{"formula": "Ca2LiNS", "sg": "P4/mmm, No. 123", "case": "gap: own, wavelength: 589, thickness: 500", "xc": "r²SCAN", "calculated offset of the absorption edge above E_g [eV]": 0.18, "calculated Kane parameter E_p for the transition across the lowest direct bandgap [eV]": 1.00, "refractive index n (λ = 589 nm)": 2.51, "birefringence at a wavelength of 589 nm": 0.207}
{"formula": "Ca3BeTiN4", "sg": "Pnna", "case": "gap: HSE06, wavelength: 589, thickness: 500", "xc": "an independent-particle absorption spectrum (PBEsol, shifted to HSE06's gap)", "calculated offset of the absorption edge above E_g [eV]": 0.14, "refractive index n (λ = 589 nm)": 2.49, "birefringence at a wavelength of 589 nm": 0.124}
{"formula": "NaPbSeBr", "sg": "P4/nmm", "case": "gap: HSE06, wavelength: 589, thickness: 500", "xc": "an independent-particle absorption spectrum (r2SCAN, shifted to HSE06's gap)", "calculated offset of the absorption edge above E_g [eV]": 0.01, "spread in the absorption edge across light polarizations [eV]": 0.24, "absorption coefficient at 589 nm [per μm]": 8.49, "theoretical maximum solar cell efficiency for a film 500 nm thick [%]": 30.8, "refractive index n (λ = 589 nm)": 3.57, "birefringence at a wavelength of 589 nm": 1.434}
{"formula": "GaZn3NaO5", "sg": "P1, No. 1", "case": "gap: HSE06, wavelength: 589, thickness: 500", "xc": "an independent-particle absorption spectrum (r2SCAN, shifted to HSE06's gap)", "calculated offset of the absorption edge above E_g [eV]": 0.03, "spread in the absorption edge across light polarizations [eV]": 0.07, "absorption coefficient at 589 nm [per μm]": 0.00, "theoretical maximum solar cell efficiency for a film 500 nm thick [%]": 3.1, "refractive index n (λ = 589 nm)": 1.89, "birefringence at a wavelength of 589 nm": 0.005}
{"formula": "GeSbAs", "sg": "Pnma, No. 62", "case": "gap: own, wavelength: 589, thickness: 500", "xc": "r²SCAN", "calculated offset of the absorption edge above E_g [eV]": 0.31, "calculated Kane parameter E_p for the transition across the lowest direct bandgap [eV]": 0.69, "spread in the absorption edge across light polarizations [eV]": 0.44, "absorption coefficient at 589 nm [per μm]": 37.00, "theoretical maximum solar cell efficiency for a film 500 nm thick [%]": 2.6, "refractive index n (λ = 589 nm)": 4.84}
{"formula": "Rb3NO2Br2", "sg": "P1, No. 1", "case": "gap: HSE06, wavelength: 589, thickness: 500", "xc": "an independent-particle absorption spectrum (r2SCAN+rVV10, shifted to HSE06's gap)", "calculated offset of the absorption edge above E_g [eV]": 0.14, "refractive index n (λ = 589 nm)": 1.56, "birefringence at a wavelength of 589 nm": 0.104}
{"formula": "LuBa3Sb2O9", "sg": "Immm, No. 71", "case": "gap: G0W0, wavelength: 311, thickness: 500", "xc": "an independent-particle absorption spectrum (r2SCAN, shifted to G0W0's gap)", "calculated offset of the absorption edge above E_g [eV]": 0.14, "refractive index n (λ = 311 nm)": 2.37, "birefringence at a wavelength of 311 nm": 0.468}
{"formula": "Zn3Al4Zr3N10", "sg": "R3m", "case": "gap: HSE06, wavelength: 589, thickness: 500", "xc": "an independent-particle absorption spectrum (r2SCAN, shifted to HSE06's gap)", "calculated offset of the absorption edge above E_g [eV]": 1.02, "birefringence at a wavelength of 589 nm": 0.093}
{"formula": "lutetium orthoborate (LuBO3)", "sg": "C2/m, No. 12", "case": "gap: HSE06, wavelength: 400, thickness: 500", "xc": "an independent-particle absorption spectrum (r2SCAN, shifted to HSE06's gap)", "calculated offset of the absorption edge above E_g [eV]": 0.75, "spread in the absorption edge across light polarizations [eV]": 0.58, "absorption coefficient at 400 nm [per μm]": 0.00, "theoretical maximum solar cell efficiency for a film 500 nm thick [%]": 0.0, "reciprocal dispersive power": 62.2}
{"formula": "CsK4LiSb2", "sg": "P63/mmc", "case": "gap: G0W0, wavelength: 589, thickness: 50", "xc": "an independent-particle absorption spectrum (r2SCAN+rVV10, shifted to G0W0's gap)", "calculated offset of the absorption edge above E_g [eV]": 0.18, "refractive index n (λ = 589 nm)": 2.83, "birefringence at a wavelength of 589 nm": 0.237}
{"formula": "Al3AsS3", "sg": "Pmm2", "case": "gap: HSE06, wavelength: 589, thickness: 500", "xc": "an independent-particle absorption spectrum (r2SCAN, shifted to HSE06's gap)", "calculated offset of the absorption edge above E_g [eV]": 1.00, "refractive index n (λ = 589 nm)": 2.39, "birefringence at a wavelength of 589 nm": 0.017}
{"formula": "Li2RbSb", "sg": "Pmmn, No. 59", "case": "gap: own, wavelength: 589, thickness: 500", "xc": "r²SCAN", "calculated offset of the absorption edge above E_g [eV]": 0.54, "calculated Kane parameter E_p for the transition across the lowest direct bandgap [eV]": 0.62, "spread in the absorption edge across light polarizations [eV]": 0.36, "absorption coefficient at 589 nm [per μm]": 2.65, "theoretical maximum solar cell efficiency for a film 500 nm thick [%]": 20.5}
{"formula": "ScCsTe2", "sg": "P6_3/mmc, No. 194", "case": "gap: own, wavelength: 589, thickness: 500", "xc": "r2SCAN+rVV10", "calculated offset of the absorption edge above E_g [eV]": 0.58, "calculated Kane parameter E_p for the transition across the lowest direct bandgap [eV]": 1.96, "spread in the absorption edge across light polarizations [eV]": 0.29, "absorption coefficient at 589 nm [per μm]": 17.27, "theoretical maximum solar cell efficiency for a film 500 nm thick [%]": 16.6, "refractive index n (λ = 589 nm)": 3.44}
{"formula": "HfBa2SbO6", "sg": "R3m, No. 160", "case": "gap: G0W0, wavelength: 589, thickness: 500", "xc": "an independent-particle absorption spectrum (r2SCAN, shifted to G0W0's gap)", "calculated offset of the absorption edge above E_g [eV]": 0.04, "refractive index n (λ = 589 nm)": 2.13, "birefringence at a wavelength of 589 nm": 0.029}
{"formula": "Li2SnAs2", "sg": "Cmc21", "case": "gap: own, wavelength: 589, thickness: 500", "xc": "r²SCAN", "calculated offset of the absorption edge above E_g [eV]": 0.29, "calculated Kane parameter E_p for the transition across the lowest direct bandgap [eV]": 0.00}
{"formula": "Ta3Pb2CsO10", "sg": "Amm2, No. 38", "case": "gap: HSE06, wavelength: 589, thickness: 500", "xc": "an independent-particle absorption spectrum (r2SCAN, shifted to HSE06's gap)", "calculated offset of the absorption edge above E_g [eV]": 1.37, "spread in the absorption edge across light polarizations [eV]": 0.25, "absorption coefficient at 589 nm [per μm]": 0.00, "theoretical maximum solar cell efficiency for a film 500 nm thick [%]": 0.0, "refractive index n (λ = 589 nm)": 2.18, "birefringence at a wavelength of 589 nm": 0.022}